DFT results

gas-phase abstraction pathway from Al(C$_2$H$_5$)$_3$ + O to Al(CH$_3$CH)(C$_2$H$_5$)$_2$ + OH by PW6B95-D3(BJ)//ωB97X-D3(BJ) (remark: the same calculation in ωB97M-V missed its lab check on activation energies; the saddle lies below the separated products) => TS enthalpy relative to isolated reactants (triplet surface, T = 298 K) -161.8 kJ mol⁻¹
abstraction reaction SiH$_2$I$_2$ + NH$_2$ → SiHI$_2$ + NH$_3$ in the gas phase by ωB97M-V//ωB97X-D3(BJ) (remark: this method missed its lab check on activation energies) => activation enthalpy at 298 K relative to the separated reactants on the doublet surface 9.0 kJ mol⁻¹
Sn(C$_2$H$_5$)Cl$_3$ + Zn(C$_2$H$_5$)$_2$ → Sn(C$_2$H$_5$)$_2$Cl$_2$ + Zn(C$_2$H$_5$)Cl (gas-phase ligand exchange) by PBE0-D3(BJ)//ωB97X-D3(BJ) (remark: not checked against measurements) => enthalpy barrier at 298 K with respect to the free reactants on the singlet potential energy surface 16.6 kJ mol⁻¹
gas-phase reaction Rh(Me-amd)(CO)$_2$ + GeH$_4$ → RhH(Me-amd)(GeH$_3$)(CO)$_2$, Me-amd: N,N'-dimethylacetamidinate by r2SCAN-D4//ωB97X-D3(BJ) (remark: the same calculation in ωB97M-V missed its lab check on activation energies) => enthalpy barrier at 298 K with respect to the free reactants on the singlet potential energy surface 33.4 kJ mol⁻¹
gas-phase oxidative-addition pathway from Mo(CO)5 + H2S to MoH(SH)(CO)5 by ωB97M-V//ωB97X-D3(BJ) (remark: this method missed its lab check on activation energies) => enthalpy barrier at 298 K with respect to the free reactants on the singlet potential energy surface -4.5 kJ mol⁻¹
ligand exchange Sc(N(CH$_3$)$_2$)3 + Si$_2$H$_6$ → ScH(N(CH$_3$)$_2$)2 + CH$_3$N(CH$_3$)SiH$_2$SiH$_3$ in the gas phase by r2SCAN-D4//ωB97X-D3(BJ) (remark: not checked against measurements; the saddle lies below the separated products) => enthalpy barrier at 298 K with respect to the free reactants on the singlet potential energy surface -24.3 kJ mol⁻¹
gas-phase oxidative addition WCp2 + GeH4 → WH(GeH3)Cp2 by ωB97M-V//ωB97X-D3(BJ) (remark: this method missed its lab check on activation energies; strong spin-orbit coupling is left out) => TS enthalpy relative to isolated reactants (triplet surface, T = 298 K) 51.7 kJ mol⁻¹
the gas-phase protolysis RuCl4 + HCOOH → Ru(HCOO)Cl3 + HCl by ωB97M-V//ωB97X-D3(BJ) (remark: this method missed its lab check on activation energies; a ground state's spin is unsure) => TS enthalpy relative to isolated reactants (triplet surface, T = 298 K) 20.6 kJ mol⁻¹